Relaxed structures from a DFT study of these cases:
- Mo(CO)6 adsorbed on a full inhibitor layer of CF3COOH (bound by CF3COOH → C2O2F3* + ½ H2; 5.6 per nm²) on bare TiN(100)
- the reaction Mo(CO)6 → Mo(CO)5* + CO* at a full inhibitor layer of CF3COOH (bound by CF3COOH → C2O2F3* + ½ H2; 5.6 per nm²) on bare TiN(100)
- the reaction [C2F3O2]* + Mo(CO)6 → [C2F3O2]Mo(CO)5* + CO at a full inhibitor layer of CF3COOH (bound by CF3COOH → C2O2F3* + ½ H2; 5.6 per nm²) on bare TiN(100)
- Mo(CO)6 adsorbed on a full inhibitor layer of CF3COOH (bound by CF3COOH → C2O2F3* + ½ H2; 5.6 per nm²), less one molecule per cell, on bare TiN(100)
- the reaction Mo(CO)6 → Mo(CO)5* + CO* at a full inhibitor layer of CF3COOH (bound by CF3COOH → C2O2F3* + ½ H2; 5.6 per nm²), less one molecule per cell, on bare TiN(100)
- the reaction [C2F3O2]* + Mo(CO)6 → [C2F3O2]Mo(CO)5* + CO at a full inhibitor layer of CF3COOH (bound by CF3COOH → C2O2F3* + ½ H2; 5.6 per nm²), less one molecule per cell, on bare TiN(100)

They can include metastable forms and reference structures, such as a clean host or a free molecule. Learned potentials proposed many of the starting structures, and made any amorphous part.

A slab (C26F30MoN80O26Ti80), relaxed in r2SCAN+rVV10 with the first 80 atoms held:
243
Lattice="13.3585 0 0 0 13.3585 0 0 0 30" pbc="T T F"
N 0 0 6
N 6.679 0 6
Ti 4.676 0.668 6
Ti 11.355 0.668 6
N 2.672 1.336 6
N 9.351 1.336 6
Ti 0.668 2.004 6
Ti 7.347 2.004 6
N 5.343 2.672 6
N 12.023 2.672 6
Ti 3.34 3.34 6
Ti 10.019 3.34 6
N 1.336 4.008 6
N 8.015 4.008 6
Ti 6.011 4.676 6
Ti 12.691 4.676 6
N 4.008 5.343 6
N 10.687 5.343 6
Ti 2.004 6.011 6
Ti 8.683 6.011 6
N 0 6.679 6
N 6.679 6.679 6
Ti 4.676 7.347 6
Ti 11.355 7.347 6
N 2.672 8.015 6
N 9.351 8.015 6
Ti 0.668 8.683 6
Ti 7.347 8.683 6
N 5.343 9.351 6
N 12.023 9.351 6
Ti 3.34 10.019 6
Ti 10.019 10.019 6
N 1.336 10.687 6
N 8.015 10.687 6
Ti 6.011 11.355 6
Ti 12.691 11.355 6
N 4.008 12.023 6
N 10.687 12.023 6
Ti 2.004 12.691 6
Ti 8.683 12.691 6
Ti 0 0 8.112
Ti 6.679 0 8.112
N 4.676 0.668 8.112
N 11.355 0.668 8.112
Ti 2.672 1.336 8.112
Ti 9.351 1.336 8.112
N 0.668 2.004 8.112
N 7.347 2.004 8.112
Ti 5.343 2.672 8.112
Ti 12.023 2.672 8.112
N 3.34 3.34 8.112
N 10.019 3.34 8.112
Ti 1.336 4.008 8.112
Ti 8.015 4.008 8.112
N 6.011 4.676 8.112
N 12.691 4.676 8.112
Ti 4.008 5.343 8.112
Ti 10.687 5.343 8.112
N 2.004 6.011 8.112
N 8.683 6.011 8.112
Ti 0 6.679 8.112
Ti 6.679 6.679 8.112
N 4.676 7.347 8.112
N 11.355 7.347 8.112
Ti 2.672 8.015 8.112
Ti 9.351 8.015 8.112
N 0.668 8.683 8.112
N 7.347 8.683 8.112
Ti 5.343 9.351 8.112
Ti 12.023 9.351 8.112
N 3.34 10.019 8.112
N 10.019 10.019 8.112
Ti 1.336 10.687 8.112
Ti 8.015 10.687 8.112
N 6.011 11.355 8.112
N 12.691 11.355 8.112
Ti 4.008 12.023 8.112
Ti 10.687 12.023 8.112
N 2.004 12.691 8.112
N 8.683 12.691 8.112
Ti 4.679 0.674 10.231
Ti 11.356 0.67 10.218
N 9.349 1.34 10.248
Ti 0.675 2.007 10.232
Ti 7.339 2.006 10.229
Ti 3.336 3.334 10.23
Ti 10.023 3.345 10.231
Ti 6.02 4.674 10.23
Ti 12.683 4.672 10.231
N 4.01 5.339 10.248
Ti 2.003 6.009 10.217
Ti 8.679 6.005 10.232
Ti 4.676 7.343 10.215
Ti 11.357 7.351 10.227
N 2.67 8.016 10.243
Ti 0.66 8.685 10.224
Ti 7.352 8.683 10.22
N 5.345 9.349 10.248
Ti 3.341 10.023 10.218
Ti 10.018 10.016 10.218
N 8.014 10.689 10.249
Ti 6.006 11.355 10.22
Ti 12.699 11.354 10.226
N 10.689 12.022 10.245
Ti 2.001 12.687 10.229
Ti 8.683 12.695 10.216
N 0.001 0.001 10.254
N 6.679 0 10.258
N 2.673 1.332 10.265
N 5.341 2.675 10.265
N 12.025 2.671 10.263
N 1.334 4.008 10.262
N 8.018 4.005 10.267
N 10.686 5.347 10.265
N -0.001 6.678 10.252
N 6.68 6.679 10.258
N 9.352 8.012 10.251
N 12.021 9.354 10.262
N 1.338 10.684 10.263
N 4.006 12.026 10.252
N 4.698 0.679 12.303
N 11.335 0.657 12.283
Ti 9.352 1.33 12.348
N 0.692 2.014 12.304
N 7.323 1.994 12.302
N 3.315 3.329 12.302
N 10.044 3.351 12.304
N 6.036 4.687 12.303
N 12.667 4.666 12.302
Ti 4.006 5.348 12.348
N 2.024 6.022 12.28
N 8.661 6 12.303
N 4.656 7.337 12.282
N 11.375 7.365 12.298
Ti 2.682 8.007 12.338
N 0.645 8.674 12.293
N 7.367 8.695 12.288
N 3.362 10.026 12.289
N 9.996 10.01 12.287
N 5.991 11.343 12.287
N 12.714 11.364 12.296
Ti 10.675 12.028 12.341
N 1.984 12.673 12.3
N 8.703 12.701 12.282
Ti 2.673 1.327 12.383
Ti 5.339 2.685 12.388
Ti 12.024 2.661 12.38
Ti 1.335 4.019 12.378
Ti 8.021 3.994 12.391
Ti 10.686 5.354 12.384
Ti 0.001 6.691 12.354
Ti 6.675 6.683 12.371
Ti 9.351 8.02 12.356
Ti 5.343 9.352 12.351
Ti 12.011 9.369 12.384
Ti 1.348 10.666 12.387
Ti 8.014 10.686 12.352
Ti 4.007 12.018 12.357
Ti 13.356 13.347 12.36
Ti 6.682 13.355 12.369
O 2.535 8.25 14.338
O 10.831 11.774 14.342
O 13.231 0.299 14.376
O 2.877 0.976 14.423
O 9.235 1.61 14.35
O 12.225 2.315 14.412
O 5.142 3.057 14.42
O 8.242 3.631 14.428
O 1.152 4.384 14.401
O 4.135 5.073 14.353
O 10.505 5.722 14.422
O 0.138 6.395 14.367
O 6.491 7.033 14.402
O 9.484 7.729 14.36
O 5.488 9.051 14.362
O 11.853 9.768 14.423
O 1.53 10.263 14.424
O 7.881 10.998 14.364
O 3.884 12.319 14.367
O 6.885 13.019 14.394
C 12.813 1.339 14.942
C 8.808 2.633 14.939
C 4.605 4.067 14.939
C 0.594 5.372 14.936
C 9.965 6.726 14.945
C 5.993 8.054 14.934
C 1.993 9.214 14.933
C 11.42 10.833 14.928
C 7.414 12.016 14.931
C 3.443 13.344 14.944
C 13.164 1.48 16.442
C 11.724 11.079 16.425
C 3.737 0.043 16.461
F 0.845 2.322 16.516
C 9.083 2.68 16.461
C 4.455 4.065 16.477
C 0.367 5.294 16.464
C 9.784 6.736 16.482
C 6.06 8.15 16.475
C 1.854 9.039 16.466
F 13.041 11.265 16.539
C 7.464 11.993 16.477
F 4.906 0.686 16.61
F 9.992 3.635 16.689
F 12.707 4.454 16.677
F 3.552 3.139 16.814
F 8.616 6.131 16.755
F 7.214 8.752 16.795
F 0.563 8.923 16.777
F 9.566 1.523 16.894
F 4.04 5.244 16.921
F 2.483 7.938 16.874
F 9.739 7.981 16.941
F 8.52 11.303 16.904
F 6.355 11.393 16.925
F 11.109 12.177 16.865
F 0.174 0.324 16.977
F 0.045 6.477 16.968
F 6.033 6.954 17.046
F 5.056 8.882 16.951
F 3.85 12.184 16.975
F 7.516 13.22 16.979
F 2.802 0.694 17.14
F 7.981 2.97 17.144
F 5.61 3.765 17.066
F 1.444 4.843 17.093
F 10.754 6.092 17.11
F 2.359 10.088 17.107
F 12.154 1.967 17.15
F 11.363 10.048 17.18
O 1.107 11.769 19.139
O 1.782 2.865 19.324
O 5.399 0.02 19.456
C 1.684 12.467 19.834
C 4.42 0.15 20.029
C 2.119 1.973 19.951
Mo 2.686 0.372 21.107
C 0.968 0.582 22.212
C 3.236 12.13 22.271
C 3.658 1.65 22.388
O 0.018 0.697 22.834
O 3.536 11.238 22.917
O 4.196 2.367 23.095

A slab (C24F27MoN80O24Ti80), relaxed in r2SCAN+rVV10 with the first 80 atoms held:
236
Lattice="13.3585 0 0 0 13.3585 0 0 0 30" pbc="T T F"
N 0 0 6
N 6.679 0 6
Ti 4.676 0.668 6
Ti 11.355 0.668 6
N 2.672 1.336 6
N 9.351 1.336 6
Ti 0.668 2.004 6
Ti 7.347 2.004 6
N 5.343 2.672 6
N 12.023 2.672 6
Ti 3.34 3.34 6
Ti 10.019 3.34 6
N 1.336 4.008 6
N 8.015 4.008 6
Ti 6.011 4.676 6
Ti 12.691 4.676 6
N 4.008 5.343 6
N 10.687 5.343 6
Ti 2.004 6.011 6
Ti 8.683 6.011 6
N 0 6.679 6
N 6.679 6.679 6
Ti 4.676 7.347 6
Ti 11.355 7.347 6
N 2.672 8.015 6
N 9.351 8.015 6
Ti 0.668 8.683 6
Ti 7.347 8.683 6
N 5.343 9.351 6
N 12.023 9.351 6
Ti 3.34 10.019 6
Ti 10.019 10.019 6
N 1.336 10.687 6
N 8.015 10.687 6
Ti 6.011 11.355 6
Ti 12.691 11.355 6
N 4.008 12.023 6
N 10.687 12.023 6
Ti 2.004 12.691 6
Ti 8.683 12.691 6
Ti 0 0 8.112
Ti 6.679 0 8.112
N 4.676 0.668 8.112
N 11.355 0.668 8.112
Ti 2.672 1.336 8.112
Ti 9.351 1.336 8.112
N 0.668 2.004 8.112
N 7.347 2.004 8.112
Ti 5.343 2.672 8.112
Ti 12.023 2.672 8.112
N 3.34 3.34 8.112
N 10.019 3.34 8.112
Ti 1.336 4.008 8.112
Ti 8.015 4.008 8.112
N 6.011 4.676 8.112
N 12.691 4.676 8.112
Ti 4.008 5.343 8.112
Ti 10.687 5.343 8.112
N 2.004 6.011 8.112
N 8.683 6.011 8.112
Ti 0 6.679 8.112
Ti 6.679 6.679 8.112
N 4.676 7.347 8.112
N 11.355 7.347 8.112
Ti 2.672 8.015 8.112
Ti 9.351 8.015 8.112
N 0.668 8.683 8.112
N 7.347 8.683 8.112
Ti 5.343 9.351 8.112
Ti 12.023 9.351 8.112
N 3.34 10.019 8.112
N 10.019 10.019 8.112
Ti 1.336 10.687 8.112
Ti 8.015 10.687 8.112
N 6.011 11.355 8.112
N 12.691 11.355 8.112
Ti 4.008 12.023 8.112
Ti 10.687 12.023 8.112
N 2.004 12.691 8.112
N 8.683 12.691 8.112
Ti 4.68 0.671 10.231
Ti 11.356 0.675 10.22
N 9.348 1.34 10.247
Ti 0.672 1.986 10.224
Ti 7.337 2.007 10.231
Ti 3.355 3.325 10.224
Ti 10.021 3.346 10.226
N 1.335 4.006 10.241
Ti 6.014 4.678 10.233
Ti 12.665 4.667 10.226
N 4.011 5.338 10.248
Ti 2.024 6.021 10.219
Ti 8.685 6.003 10.234
N 13.357 6.681 10.241
Ti 4.673 7.344 10.219
Ti 11.341 7.36 10.225
N 2.669 8.018 10.246
Ti 0.663 8.703 10.223
Ti 7.353 8.681 10.223
Ti 3.341 10.014 10.224
Ti 10.018 10.016 10.22
N 8.013 10.688 10.25
Ti 6.006 11.353 10.221
Ti 12.697 11.361 10.23
N 10.688 12.024 10.246
Ti 2.002 12.683 10.232
Ti 8.684 12.693 10.216
N 6.679 -0.001 10.258
N 2.674 1.329 10.263
N 5.346 2.673 10.265
N 12.025 2.671 10.252
N 8.015 4.005 10.268
N 10.684 5.349 10.261
N 6.681 6.678 10.259
N 9.347 8.013 10.253
N 5.345 9.347 10.253
N 12.021 9.358 10.264
N 1.338 10.688 10.264
N 4.006 12.023 10.252
N 0 13.356 10.26
Ti 1.333 4.011 12.226
Ti 0.003 6.678 12.228
N 4.699 0.678 12.301
N 11.336 0.663 12.286
Ti 9.355 1.331 12.345
N 0.694 2.016 12.299
N 7.325 1.993 12.304
N 3.313 3.325 12.299
N 10.045 3.355 12.295
N 6.033 4.685 12.309
N 1.991 6.004 12.347
N 8.663 5.999 12.307
N 4.651 7.333 12.285
N 11.38 7.367 12.302
Ti 2.67 8.003 12.348
N 0.641 8.672 12.298
N 7.366 8.693 12.292
N 3.361 10.022 12.296
N 9.998 10.011 12.291
N 5.992 11.34 12.289
N 12.713 11.368 12.302
Ti 10.677 12.031 12.341
N 1.983 12.676 12.306
N 8.703 12.702 12.282
Ti 13.352 0.007 12.374
Ti 2.679 1.318 12.382
Ti 5.337 2.689 12.389
Ti 12.024 2.682 12.358
Ti 8.024 3.995 12.39
N 12.7 4.685 12.362
Ti 3.993 5.347 12.351
Ti 10.696 5.357 12.381
Ti 6.676 6.676 12.369
Ti 9.351 8.016 12.361
Ti 5.342 9.344 12.36
Ti 12.011 9.372 12.385
Ti 1.346 10.672 12.385
Ti 8.013 10.685 12.353
Ti 4.011 12.012 12.355
Ti 6.683 13.357 12.368
O 9.241 1.607 14.35
O 10.834 11.787 14.343
O 13.21 0.377 14.421
O 2.884 0.959 14.43
O 12.208 2.398 14.374
O 5.137 3.056 14.438
O 8.247 3.628 14.428
O 4.099 5.057 14.358
O 10.543 5.725 14.413
O 6.501 7.008 14.394
O 9.492 7.719 14.38
O 2.492 8.252 14.354
O 5.495 9.026 14.382
O 11.862 9.786 14.441
O 1.522 10.284 14.435
O 7.881 10.997 14.366
O 3.893 12.304 14.359
O 6.883 13.019 14.398
C 12.795 1.44 14.937
C 8.805 2.625 14.938
C 4.575 4.055 14.946
C 10.012 6.728 14.947
C 6.005 8.024 14.939
C 1.95 9.221 14.94
C 11.432 10.856 14.936
C 7.411 12.014 14.932
C 3.431 13.314 14.946
O 0.648 5.454 16.047
C 13.155 1.71 16.413
F 0.921 2.455 16.388
C 1.708 8.988 16.45
C 11.738 11.134 16.429
C 9.035 2.658 16.466
C 4.376 4.049 16.48
C 9.953 6.748 16.491
C 6.087 8.081 16.482
F 13.059 11.318 16.55
C 7.457 11.985 16.477
C 3.648 13.31 16.478
F 0.416 8.632 16.601
F 4.813 0.573 16.727
F 3.516 3.072 16.795
F 9.832 3.691 16.751
F 7.256 8.652 16.811
F 11.126 12.242 16.841
F 9.623 1.543 16.887
F 3.855 5.202 16.898
F 8.815 6.165 16.887
F 2.458 7.986 16.903
F 8.515 11.299 16.906
F 6.349 11.377 16.92
F 3.726 12.065 16.939
F 12.215 2.419 17.032
F 10.988 6.087 17.018
F 6.047 6.863 17.013
F 9.972 7.991 16.954
F 5.1 8.81 16.992
F 7.502 13.211 16.985
F 0.025 0.605 17.1
F 2.68 0.581 17.125
F 7.884 2.812 17.117
F 5.52 3.836 17.117
C 0.632 5.408 17.193
F 1.948 10.066 17.179
F 11.375 10.125 17.209
Mo 0.605 5.368 19.246
O 1.948 2.469 19.334
C 1.484 3.51 19.281
C 12.121 4.457 19.294
C 2.449 6.276 19.337
C 13.013 7.19 19.262
O 12.46 8.188 19.288
O 11.101 3.955 19.381
O 3.471 6.773 19.433
C 0.586 5.371 21.3
O 0.579 5.378 22.441

A slab (C24F27MoN80O24Ti80), relaxed in r2SCAN+rVV10 with the first 80 atoms held:
236
Lattice="13.3585 0 0 0 13.3585 0 0 0 30" pbc="T T F"
N 0 0 6
N 6.679 0 6
Ti 4.676 0.668 6
Ti 11.355 0.668 6
N 2.672 1.336 6
N 9.351 1.336 6
Ti 0.668 2.004 6
Ti 7.347 2.004 6
N 5.343 2.672 6
N 12.023 2.672 6
Ti 3.34 3.34 6
Ti 10.019 3.34 6
N 1.336 4.008 6
N 8.015 4.008 6
Ti 6.011 4.676 6
Ti 12.691 4.676 6
N 4.008 5.343 6
N 10.687 5.343 6
Ti 2.004 6.011 6
Ti 8.683 6.011 6
N 0 6.679 6
N 6.679 6.679 6
Ti 4.676 7.347 6
Ti 11.355 7.347 6
N 2.672 8.015 6
N 9.351 8.015 6
Ti 0.668 8.683 6
Ti 7.347 8.683 6
N 5.343 9.351 6
N 12.023 9.351 6
Ti 3.34 10.019 6
Ti 10.019 10.019 6
N 1.336 10.687 6
N 8.015 10.687 6
Ti 6.011 11.355 6
Ti 12.691 11.355 6
N 4.008 12.023 6
N 10.687 12.023 6
Ti 2.004 12.691 6
Ti 8.683 12.691 6
Ti 0 0 8.112
Ti 6.679 0 8.112
N 4.676 0.668 8.112
N 11.355 0.668 8.112
Ti 2.672 1.336 8.112
Ti 9.351 1.336 8.112
N 0.668 2.004 8.112
N 7.347 2.004 8.112
Ti 5.343 2.672 8.112
Ti 12.023 2.672 8.112
N 3.34 3.34 8.112
N 10.019 3.34 8.112
Ti 1.336 4.008 8.112
Ti 8.015 4.008 8.112
N 6.011 4.676 8.112
N 12.691 4.676 8.112
Ti 4.008 5.343 8.112
Ti 10.687 5.343 8.112
N 2.004 6.011 8.112
N 8.683 6.011 8.112
Ti 0 6.679 8.112
Ti 6.679 6.679 8.112
N 4.676 7.347 8.112
N 11.355 7.347 8.112
Ti 2.672 8.015 8.112
Ti 9.351 8.015 8.112
N 0.668 8.683 8.112
N 7.347 8.683 8.112
Ti 5.343 9.351 8.112
Ti 12.023 9.351 8.112
N 3.34 10.019 8.112
N 10.019 10.019 8.112
Ti 1.336 10.687 8.112
Ti 8.015 10.687 8.112
N 6.011 11.355 8.112
N 12.691 11.355 8.112
Ti 4.008 12.023 8.112
Ti 10.687 12.023 8.112
N 2.004 12.691 8.112
N 8.683 12.691 8.112
Ti 4.678 0.67 10.22
Ti 11.353 0.673 10.225
Ti 0.673 1.985 10.223
Ti 7.341 2.004 10.224
N 12.026 2.669 10.246
Ti 3.352 3.327 10.225
Ti 10.021 3.342 10.219
N 1.337 4.007 10.241
Ti 6.008 4.682 10.23
Ti 12.67 4.666 10.22
N 10.684 5.348 10.249
Ti 2.029 6.023 10.229
Ti 8.682 6.008 10.228
N 0 6.68 10.242
Ti 4.67 7.344 10.228
Ti 11.341 7.361 10.223
Ti 0.665 8.7 10.223
Ti 7.356 8.682 10.23
Ti 3.341 10.01 10.224
Ti 10.014 10.017 10.229
Ti 6.01 11.349 10.22
Ti 12.692 11.364 10.23
N 4.007 12.021 10.247
Ti 1.999 12.686 10.228
Ti 8.688 12.693 10.223
N 13.356 0 10.264
N 2.674 1.329 10.263
N 9.349 1.339 10.255
N 5.347 2.673 10.253
N 8.014 4.007 10.257
N 4.009 5.339 10.261
N 6.678 6.681 10.26
N 2.669 8.017 10.258
N 9.348 8.014 10.262
N 5.346 9.346 10.256
N 12.021 9.358 10.26
N 1.337 10.69 10.256
N 8.015 10.688 10.259
N 10.688 12.023 10.254
N 6.681 13.356 10.251
Ti 1.334 4.009 12.228
Ti 0.002 6.675 12.228
N 4.697 0.676 12.291
N 11.333 0.664 12.298
N 0.695 2.016 12.297
N 7.328 1.994 12.292
Ti 12.023 2.685 12.348
N 3.315 3.321 12.3
N 10.043 3.354 12.286
N 6.031 4.685 12.301
N 12.702 4.683 12.347
N 8.662 6 12.301
N 4.648 7.332 12.298
N 11.38 7.362 12.298
N 0.641 8.673 12.297
N 7.37 8.693 12.302
N 3.36 10.023 12.293
N 9.997 10.009 12.301
N 5.992 11.34 12.287
N 12.711 11.371 12.301
Ti 4.018 12.012 12.342
N 1.983 12.681 12.299
N 8.703 12.704 12.291
Ti 6.681 0.003 12.355
Ti 13.349 0.018 12.384
Ti 2.685 1.313 12.384
Ti 9.353 1.342 12.364
Ti 5.341 2.675 12.362
Ti 8.019 4.008 12.366
Ti 3.997 5.336 12.38
Ti 10.697 5.342 12.355
N 1.994 6.005 12.367
Ti 6.678 6.68 12.373
Ti 2.663 8.012 12.375
Ti 9.356 8.002 12.38
Ti 5.343 9.345 12.363
Ti 12.018 9.366 12.375
Ti 1.338 10.687 12.364
Ti 8.01 10.69 12.371
Ti 10.687 12.03 12.359
O 3.867 12.265 14.344
O 13.18 0.404 14.437
O 2.844 0.911 14.437
O 9.196 1.669 14.387
O 12.204 2.435 14.352
O 5.198 2.975 14.385
O 8.185 3.685 14.388
O 4.148 4.971 14.406
O 10.581 5.643 14.366
O 6.493 7.007 14.39
O 9.55 7.649 14.426
O 2.46 8.333 14.399
O 5.482 9.023 14.386
O 11.837 9.713 14.417
O 1.48 10.366 14.4
O 7.821 11.03 14.4
O 10.821 11.725 14.368
O 6.821 13.05 14.367
C 12.748 1.467 14.939
C 8.678 2.671 14.939
C 4.677 3.969 14.946
C 10.125 6.662 14.941
C 5.944 7.995 14.937
C 1.914 9.324 14.946
C 11.291 10.714 14.944
C 7.307 12.042 14.935
C 3.285 13.206 14.936
O 0.58 5.236 16.034
C 12.988 1.709 16.448
C 3.02 12.957 16.442
C 8.578 2.62 16.481
C 4.731 3.971 16.491
C 10.44 6.734 16.451
C 5.744 7.875 16.463
C 1.687 9.175 16.467
C 11.085 10.691 16.476
C 7.312 12.1 16.479
F 0.913 2.096 16.594
F 11.583 7.436 16.567
F 0.768 8.207 16.641
F 1.7 12.839 16.616
F 4.717 7.037 16.661
F 9.897 10.11 16.711
F 7.422 2.016 16.796
F 3.6 11.827 16.844
F 12.215 2.694 16.899
F 5.84 4.612 16.88
F 8.43 12.73 16.868
F 6.261 12.782 16.931
F 9.58 1.924 17.008
F 4.768 2.738 16.974
F 8.572 3.839 17.008
F 3.665 4.593 17.003
F 10.651 5.527 16.967
F 6.826 7.369 17.049
F 5.454 9.041 17.021
F 1.243 10.289 17.022
F 7.3 10.888 17.017
F 11.063 11.923 16.971
F 9.491 7.344 17.143
F 2.801 8.802 17.089
F 12.024 9.997 17.1
F 3.459 0.598 17.196
F 12.774 0.629 17.181
C 0.604 5.275 17.179
C 1.666 3.517 19.232
Mo 0.656 5.307 19.232
C 2.461 6.292 19.239
O 2.249 2.537 19.255
C 12.201 4.342 19.338
O 3.463 6.833 19.304
C 13.042 7.117 19.301
O 11.191 3.823 19.436
O 12.511 8.123 19.38
C 0.713 5.297 21.285
O 0.75 5.287 22.425

A slab (C18F27N80O18Ti80), relaxed in r2SCAN+rVV10 with the first 80 atoms held:
223
Lattice="13.3585 0 0 0 13.3585 0 0 0 25" pbc="T T F"
N 0 0 6
N 6.679 0 6
Ti 4.676 0.668 6
Ti 11.355 0.668 6
N 2.672 1.336 6
N 9.351 1.336 6
Ti 0.668 2.004 6
Ti 7.347 2.004 6
N 5.343 2.672 6
N 12.023 2.672 6
Ti 3.34 3.34 6
Ti 10.019 3.34 6
N 1.336 4.008 6
N 8.015 4.008 6
Ti 6.011 4.676 6
Ti 12.691 4.676 6
N 4.008 5.343 6
N 10.687 5.343 6
Ti 2.004 6.011 6
Ti 8.683 6.011 6
N 0 6.679 6
N 6.679 6.679 6
Ti 4.676 7.347 6
Ti 11.355 7.347 6
N 2.672 8.015 6
N 9.351 8.015 6
Ti 0.668 8.683 6
Ti 7.347 8.683 6
N 5.343 9.351 6
N 12.023 9.351 6
Ti 3.34 10.019 6
Ti 10.019 10.019 6
N 1.336 10.687 6
N 8.015 10.687 6
Ti 6.011 11.355 6
Ti 12.691 11.355 6
N 4.008 12.023 6
N 10.687 12.023 6
Ti 2.004 12.691 6
Ti 8.683 12.691 6
Ti 0 0 8.112
Ti 6.679 0 8.112
N 4.676 0.668 8.112
N 11.355 0.668 8.112
Ti 2.672 1.336 8.112
Ti 9.351 1.336 8.112
N 0.668 2.004 8.112
N 7.347 2.004 8.112
Ti 5.343 2.672 8.112
Ti 12.023 2.672 8.112
N 3.34 3.34 8.112
N 10.019 3.34 8.112
Ti 1.336 4.008 8.112
Ti 8.015 4.008 8.112
N 6.011 4.676 8.112
N 12.691 4.676 8.112
Ti 4.008 5.343 8.112
Ti 10.687 5.343 8.112
N 2.004 6.011 8.112
N 8.683 6.011 8.112
Ti 0 6.679 8.112
Ti 6.679 6.679 8.112
N 4.676 7.347 8.112
N 11.355 7.347 8.112
Ti 2.672 8.015 8.112
Ti 9.351 8.015 8.112
N 0.668 8.683 8.112
N 7.347 8.683 8.112
Ti 5.343 9.351 8.112
Ti 12.023 9.351 8.112
N 3.34 10.019 8.112
N 10.019 10.019 8.112
Ti 1.336 10.687 8.112
Ti 8.015 10.687 8.112
N 6.011 11.355 8.112
N 12.691 11.355 8.112
Ti 4.008 12.023 8.112
Ti 10.687 12.023 8.112
N 2.004 12.691 8.112
N 8.683 12.691 8.112
Ti 4.684 0.67 10.231
Ti 11.347 0.675 10.234
Ti 0.668 1.986 10.22
Ti 7.339 2.001 10.235
Ti 3.354 3.327 10.222
Ti 10.025 3.336 10.225
N 1.336 4.008 10.238
Ti 6.005 4.678 10.224
Ti 12.667 4.662 10.226
Ti 2.027 6.027 10.227
Ti 8.688 6.004 10.221
N 0.001 6.678 10.237
N 6.679 6.68 10.25
Ti 4.667 7.349 10.227
Ti 11.342 7.357 10.216
Ti 0.669 8.699 10.216
Ti 7.352 8.684 10.224
N 12.021 9.356 10.249
Ti 3.347 10.01 10.229
Ti 10.013 10.019 10.223
N 1.338 10.69 10.247
Ti 6.009 11.351 10.228
Ti 12.689 11.366 10.221
Ti 2.004 12.687 10.22
Ti 8.688 12.696 10.232
N 13.355 0 10.255
N 2.675 1.331 10.257
N 9.347 1.339 10.268
N 5.346 2.672 10.264
N 12.025 2.668 10.258
N 8.014 4.004 10.252
N 4.008 5.342 10.252
N 10.685 5.345 10.252
N 2.669 8.02 10.263
N 9.348 8.014 10.255
N 5.347 9.347 10.264
N 8.014 10.69 10.254
N 4.008 12.021 10.254
N 10.686 12.025 10.261
N 6.681 13.355 10.266
Ti 1.336 4.009 12.222
Ti 0.003 6.671 12.221
N 4.698 0.678 12.302
N 11.331 0.661 12.312
N 0.696 2.016 12.293
N 7.322 1.994 12.307
N 3.312 3.327 12.293
N 10.046 3.353 12.294
N 6.028 4.686 12.293
N 8.666 6 12.291
Ti 6.69 6.669 12.347
N 4.647 7.336 12.294
N 11.381 7.359 12.288
N 0.642 8.673 12.29
N 7.37 8.69 12.295
Ti 12.023 9.353 12.35
N 3.361 10.025 12.301
N 10 10.006 12.293
Ti 1.326 10.696 12.347
N 5.991 11.336 12.297
N 12.71 11.367 12.29
N 1.982 12.682 12.287
N 8.706 12.704 12.303
Ti 13.356 0.009 12.366
Ti 2.677 1.318 12.37
Ti 9.352 1.348 12.391
Ti 5.336 2.691 12.386
Ti 12.033 2.679 12.375
Ti 8.017 4.013 12.353
N 12.703 4.681 12.363
Ti 10.696 5.347 12.362
Ti 3.994 5.358 12.359
N 1.99 6.012 12.365
Ti 2.65 8.03 12.389
Ti 9.355 8.008 12.365
Ti 5.351 9.332 12.384
Ti 8.015 10.68 12.36
Ti 4.008 12.008 12.356
Ti 10.692 12.02 12.372
Ti 6.68 13.354 12.381
O 6.527 6.932 14.349
O 13.211 0.329 14.399
O 2.848 0.963 14.399
O 9.129 1.709 14.432
O 12.236 2.363 14.391
O 5.106 3.036 14.436
O 8.139 3.732 14.356
O 4.078 5.04 14.373
O 10.55 5.67 14.379
O 9.508 7.671 14.402
O 2.452 8.413 14.43
O 5.512 8.943 14.426
O 11.879 9.65 14.37
O 1.479 10.444 14.359
O 7.877 10.981 14.37
O 10.871 11.667 14.403
O 3.867 12.311 14.37
O 6.854 12.989 14.413
C 12.749 1.358 14.946
C 8.55 2.699 14.941
C 4.495 4.004 14.948
C 10.029 6.665 14.94
C 5.962 7.888 14.935
C 1.988 9.459 14.947
C 11.368 10.648 14.938
C 7.393 11.988 14.944
C 3.391 13.325 14.936
C 8.203 2.624 16.447
C 4.088 3.88 16.439
C 5.718 7.672 16.446
C 3.552 0.016 16.473
C 12.861 1.463 16.483
F 3.041 3.038 16.487
C 10.115 6.665 16.483
C 2.063 9.569 16.489
C 11.287 10.56 16.478
C 7.557 12.004 16.482
F 7.176 1.775 16.578
F 4.42 7.4 16.606
F 4.541 0.867 16.762
F 0.439 2.381 16.77
F 11.282 7.236 16.828
F 10.127 9.965 16.792
F 8.696 12.66 16.762
F 7.831 3.813 16.913
F 3.688 5.039 16.942
F 6.419 6.635 16.903
F 3.336 9.656 16.871
F 1.429 10.657 16.92
F 13.202 0.309 17.036
F 11.708 1.868 17.007
F 10.102 5.424 16.964
F 9.122 7.354 17.031
F 12.278 9.824 16.971
F 7.646 10.772 16.966
F 11.318 11.761 17.041
F 3.863 12.182 16.965
F 2.436 0.439 17.059
F 1.516 8.49 17.054
F 6.551 12.62 17.084
F 9.218 2.175 17.175
F 5.072 3.405 17.189
F 6.024 8.749 17.159
